Calculated properties

With DFT-PBEsol, we obtain for substitutional lead on the vanadium site (Pb_{V}) in zircon GdVO4 (substituted fraction x = 1/6) a cell length a of 7.201 Å, a cell length c of 6.441 Å, a mean dopant-site bond length (CN = 4) of 2.019 Å and a relative change in volume per atom of 2.764 %.
Calculations on Sc4SSe5 in C2/m, monoclinic with DFT-r2SCAN yield a cell length a of 16.61 Å, a lattice parameter b of 3.817 Å and a cell length c of 7.738 Å.
With DFT-r2SCAN, we obtain for TaNb2Ge6 in C222 a cell length a of 4.974 Å, a lattice parameter b of 8.618 Å and a cell length c of 6.768 Å.
Calculations on NaBa3Nb2O9 in P-3m1 with DFT-PBEsol yield a cell length a of 5.851 Å and a cell length c of 7.261 Å.
Calculations on NiAs-type SnCu in P6_3/mmc, hexagonal with DFT-r2SCAN yield a cell length a of 4.138 Å and a cell length c of 5.016 Å. Experimentally, SnCu (P63/mmc) has a = 4.198, c = 5.096 Å (NiAs type, 298 K).
Calculations on Ba2SeTe in P4/mmm, tetragonal with DFT-r2SCAN yield a cell length a of 4.858 Å and a cell length c of 6.873 Å.
With DFT-r2SCAN, we obtain for CsCuCdSe2 in C2/m, monoclinic a cell length a of 6.685 Å, a lattice parameter b of 14.69 Å and a cell length c of 6.118 Å.
Calculations on substitutional antimony on the tellurium site (SbTe) (4-fold site) in AuInTe2 in P2_1, monoclinic (substituted fraction x = 1/16) with DFT-PBEsol yield a cell length a of 6.539 Å, a lattice parameter b of 4.460 Å, a cell length c of 7.768 Å, a mean dopant-site bond length (CN = 4) of 2.804 Å and a relative change in volume per atom of -0.704 %.
With DFT-r2SCAN, we obtain for substitutional vanadium on the zirconium site in K2NiF4-type Ba2ZrO4 (substituted fraction x = 1/5) a cell length a of 4.160 Å, a cell length c of 13.40 Å, a mean dopant-site bond length (CN = 6) of 1.975 Å and a relative change in volume per atom of -2.245 %.
With DFT-r2SCAN, we obtain for Sb substituting for Se in Ba2TiS3Se in Immm (1 in 5) a cell length a of 4.753 Å, a lattice parameter b of 5.005 Å, a cell length c of 16.00 Å, a mean dopant-site bond length (CN = 2) of 2.710 Å and a relative change in volume per atom of 1.760 %.
With DFT-PBEsol, we obtain for substitutional chromium on the manganese site (CrMn) in Heusler Co2MnGa (substituted fraction x = 1/8) a cell length a of 5.635 Å, a mean dopant-site bond length (CN = 8) of 2.422 Å and a relative change in volume per atom of 0.103 %.
With DFT-r2SCAN, we obtain for Sr4Ca3Au2 in C2/m, monoclinic a cell length a of 18.57 Å, a lattice parameter b of 4.187 Å, a cell length c of 10.18 Å, a ρ of 3.998 g/cm³, a mean NN distance of 3.293 Å and a conventional unit-cell parameter β of 114.8 deg.
Calculations on substitutional manganese on the iron site (MnFe) in FePtNi2 in P4/mmm, tetragonal (substituted fraction x = 1/8) with DFT-r2SCAN yield a cell length a of 3.666 Å, a cell length c of 3.662 Å, a mean dopant-site bond length (CN = 12) of 2.615 Å and a relative change in volume per atom of 0.359 %.
Calculations on substitutional zinc on the aluminum site (ZnAl) in WAlO4 in C2/m, monoclinic (with 16.7% zinc) with DFT-r2SCAN yield a cell length a of 9.138 Å, a lattice parameter b of 5.793 Å, a cell length c of 4.573 Å, a mean dopant-site bond length (CN = 6) of 2.047 Å and a relative change in volume per atom of 1.827 %.
With DFT-r2SCAN, we obtain for Zr substituting for Ti (14-fold site) in HfTi3Al2 in P-3m1 (5.56% Zr) a cell length a of 4.612 Å, a cell length c of 5.684 Å, a mean dopant-site bond length (CN = 14) of 3.004 Å and a relative change in volume per atom of 1.010 %.
With DFT-HSE06, we obtain for substitutional nickel on the aluminum site (NiAl) in ScAlO3 perovskite (substituted fraction x = 1/8) a cell length a of 5.221 Å, a lattice parameter b of 7.247 Å, a cell length c of 4.913 Å, a mean dopant-site bond length (CN = 6) of 1.934 Å and a relative change in volume per atom of 0.491 %.